[HISS + one-dimensional multiphonon theory with HSE06 coupling] diamond-cubic Ge [Fd-3m], B on Ge's site next to N on Ge's site, net spin 0 μB at charge 0 and 1 μB at charge -1 (remark: the pair isn't bound at some charges; from an extrapolated curve; other routes probably dominate; such values missed their lab check badly, and real capture can be far faster): direct multiphonon capture cross-section at 300 K (hole capture at charge -1) = 9.1e-23 cm²
[HISS + one-dimensional multiphonon theory with HSE06 coupling] HfSiO4 [I41/amd], Cu on Hf's site, net spin 3 μB at charge 0 and 2 μB at charge -1 (remark: the same atoms are lower as another defect; the spin is unsure; a lower electronic state was found; the carrier moves to other atoms on the way, and a lower barrier may exist; near or past the s-wave limit, so it only shows fast capture; such values missed their lab check badly, and real capture can be far faster): direct multiphonon capture cross-section at 300 K (hole capture at charge -1) = 6.2e-14 cm²
[HSE06 + one-dimensional multiphonon theory] monoclinic ZrO2, Ag-on-Zr substitution (AgZr), μ_tot(q = 0) = 1 μB, μ_tot(q = -1) = 0 μB (remark: one charge is never the lowest (negative U); the same atoms are lower as another defect; the host also self-traps holes; from an extrapolated curve; near or past the s-wave limit, so it only shows fast capture; such values missed their lab check badly, and real capture can be far faster): direct multiphonon capture cross-section at 300 K (hole capture at charge -1) = 1.3e-14 cm², direct multiphonon capture cross-section at 150 K (hole capture at charge -1) = 2.8e-14 cm², direct multiphonon capture cross-section at 450 K (hole capture at charge -1) = 7.5e-15 cm², direct multiphonon capture coefficient at 300 K (hole capture at charge -1) = 8.1e-08 cm³/s, activation energy of the capture cross-section near 300 K (hole capture at charge -1) = -0.03 eV
[HSE06 + one-dimensional multiphonon theory] rhombohedral LaAlO3 [R-3c], vanadium (V, which isn't a vacancy) on Al's site, net spin 1 μB at charge +1 and 2 μB at charge 0 (remark: from an extrapolated curve; depends on where the coupling is taken; such values missed their lab check badly, and real capture can be far faster): direct multiphonon capture cross-section at 300 K (hole capture at charge 0) = 4.9e-22 cm², direct multiphonon capture cross-section at 150 K (hole capture at charge 0) = 7e-23 cm², direct multiphonon capture cross-section at 450 K (hole capture at charge 0) = 4.8e-21 cm², direct multiphonon capture coefficient at 300 K (hole capture at charge 0) = 3.5e-15 cm³/s, activation energy of the capture cross-section near 300 K (hole capture at charge 0) = 0.12 eV
[HISS + one-dimensional multiphonon theory with HSE06 coupling] quartz (SiO2) [P3221], complex of a H interstitial and a Zr-on-Si substitution (H_i–Zr_Si), total spin moment of 1 μB in the 0 charge state and 0 μB in the -1 charge state, with a metastable structure in the -1 charge state (remark: one charge is never the lowest (negative U); one vibration describes it poorly; such values missed their lab check badly, and real capture can be far faster): direct multiphonon capture cross-section at 300 K (electron capture at charge 0) = 1.5e-15 cm²
[HSE06 + one-dimensional multiphonon theory] o-HfO2 [Pca21], N-on-O substitution (NO), 3-fold Hf-coordinated O site, mean distance 2.10 Å, total magnetic moment 0 μB for q = +1 and 1 μB for q = 0 (remark: a lower electronic state was found; the carrier changes its orbital on the way; one vibration describes it poorly; such values missed their lab check badly, and real capture can be far faster): direct multiphonon capture cross-section at 300 K (hole capture at charge 0) = 1.3e-15 cm², direct multiphonon capture cross-section at 150 K (hole capture at charge 0) = 1.4e-15 cm², direct multiphonon capture cross-section at 450 K (hole capture at charge 0) = 1.4e-15 cm², direct multiphonon capture coefficient at 300 K (hole capture at charge 0) = 8.1e-09 cm³/s, activation energy of the capture cross-section near 300 K (hole capture at charge 0) = 0.00 eV
[HSE06 + one-dimensional multiphonon theory] wurtzite AlN [P63mc], Zn on Al's site next to interstitial H, net spin 1 μB at charge +1 and 0 μB at charge 0 (remark: other routes probably dominate; such values missed their lab check badly, and real capture can be far faster): direct multiphonon capture cross-section at 300 K (hole capture at charge 0) = 4.4e-18 cm², direct multiphonon capture cross-section at 150 K (hole capture at charge 0) = 3.8e-18 cm², direct multiphonon capture cross-section at 450 K (hole capture at charge 0) = 5.4e-18 cm², direct multiphonon capture coefficient at 300 K (hole capture at charge 0) = 4.1e-11 cm³/s, activation energy of the capture cross-section near 300 K (hole capture at charge 0) = 0.01 eV
[r2SCAN + one-dimensional multiphonon theory with HSE06 coupling] beta-Si3N4 [P63/m], P on Si's site next to a vacancy of N, on the N site with 3 Si neighbours at a mean 1.74 Å, net spin 0 μB at charge -2 and 1 μB at charge -3 (remark: it has rearranged away from the named sites; the repulsion is overstated; such values missed their lab check badly, and real capture can be far faster): direct multiphonon capture cross-section at 300 K (electron capture at charge -2) = 4.3e-20 cm²
[HISS + one-dimensional multiphonon theory with HSE06 coupling] wurtzite GaN [P63mc], Ge on Ga's site next to interstitial N, net spin 1 μB at charge +1 and 0 μB at charge 0 (remark: from an extrapolated curve; such values missed their lab check badly, and real capture can be far faster): direct multiphonon capture cross-section at 300 K (hole capture at charge 0) = 1.8e-20 cm²
[HISS + one-dimensional multiphonon theory with HSE06 coupling] Ga1 In1 O4 Zn1 [P2/m], complex of a H interstitial and a vacancy on the In sublattice (H_i–V_In), cation-ordered structure, In site coordinated by 6 O, average distance 2.19 Å, total magnetic moment 1 μB for q = -1 and 0 μB for q = -2 (remark: such values missed their lab check badly, and real capture can be far faster): direct multiphonon capture cross-section at 300 K (electron capture at charge -1) = 6.6e-19 cm²
[HISS + one-dimensional multiphonon theory with HSE06 coupling] sinoite (Si2N2O), Fe-on-Si substitution (FeSi), μ_tot(q = 0) = 4 μB, μ_tot(q = -1) = 5 μB (remark: from an extrapolated curve; near or past the s-wave limit, so it only shows fast capture; such values missed their lab check badly, and real capture can be far faster): direct multiphonon capture cross-section at 300 K (hole capture at charge -1) = 5.2e-14 cm²
[DD-r2SCAN + one-dimensional multiphonon theory with HSE06 coupling] 4H-SiC, complex of a H interstitial and a vanadium-on-Si substitution, quasi-cubic Si site, spin moment 1 μB in charge state -1 and 2 μB in charge state -2 (remark: such values missed their lab check badly, and real capture can be far faster): direct multiphonon capture cross-section at 300 K (electron capture at charge -1) = 5e-19 cm²